Simulation summary

At the PBEsol on HSE06 geometries level, the vacancy-H pair (V_O–H_i) in baddeleyite-type HfO2 (charge -2, spin 1/2, on the O site with 4 Hf at a mean 2.20 Å, about C1 symmetry, nucleus: Hf with 6 O at 2.09 to 2.27 Å, with the most spin) shows an atomic spin population (Voronoi partitioning) of 0.216 electrons. At the a mean-field microkinetic model on RPBE//rev-vdW-DF2 (worse than guessing on published processes) level, thermal ALD cycle Ru(CO)5/purge/O3/purge/H2/purge for Ru growth on Ru(0001) (doses: 10 Pa for 2 s then 100 Pa for 10 s then 100 Pa for 10 s, with 5 s purges) (remark: this model missed its lab check; the model has no sink for the precursor's carbon, so any that stays limits growth; unlimited, CVD-like growth from an endless supply of gas) shows a net Ru GPC at 100 °C of 770 atoms/nm², a net Ru GPC at 200 °C of 130000 atoms/nm², a net Ru GPC at 300 °C of 140000 atoms/nm² and a net Ru GPC at 400 °C of 130000 atoms/nm². At the ωB97M-V//ωB97X-D3(BJ) level, gaseous SiBrI2⁺ (cation of: bromodiiodosilyl radical) shows a 2S+1 (ground state) of 1. According to r2SCAN meta-GGA, a H interstitial defect in TiN (space group Fm-3m) (most stable site, H next to 4 Ti and 4 N, H taken from H2 gas) (remark: not checked against measurements) has a heat of solution without zero-point correction of 2.43 eV and a dissolution energy including zero-point vibrational energy of 2.54 eV. According to r2SCAN meta-GGA, interstitial N in RhSi (space group Pnma) (under 1 bar each of NH3 and H2, if no compound forms) (remark: not checked against measurements) has a log₁₀ solubility of N (N/host atomic ratio) at 100 °C of -36.1, a log₁₀ solubility of N (N/host atomic ratio) at 400 °C of -19.7 and a log₁₀ solubility of N (N/host atomic ratio) at 800 °C of -11.9. At the RPBE level, Cu diffusion within the Σ5 symmetric tilt grain boundary with (310) boundary plane and [001] tilt axis in fcc Au (remark: the same calculation in r2SCAN missed its lab check) shows an E_segr vs the solute in its ground-state site in bulk Au (<0 = bound) of -0.18 eV. According to HSE06 hybrid DFT, the nitrogen-on-oxygen substitutional defect in InGaZnO4 (amorphous) (at an O site originally bonded to Zn at 1.91 Å, In at 2.16 Å, In at 2.16 Å, In at 2.29 Å) (remark: a learned potential made the glass; not checked against measurements, and a related check on crystals missed; one site in one model) has an energy change on filling the oxygen vacancy from ½N2 (charge 0 before and -1 after, Fermi level at the conduction band edge, negative if favourable) of 0.30 eV and an energy change on filling the oxygen vacancy from ½N2 (charge +2 before and -1 after, Fermi level at the conduction band edge, negative if favourable) of -0.64 eV. According to r2SCAN meta-GGA, the chlorine-on-oxygen substitutional defect in amorphous indium-gallium-zinc oxide (In:Ga:Zn molar ratio of 4:2:3) (remark: a learned potential made the glass; not checked against measurements; some of its traps are shallow in r2SCAN, and may ionise in a larger cell) has a standard deviation over sites of the Fermi level at which charge states +1 and -1 have equal formation energy of 0.22 eV.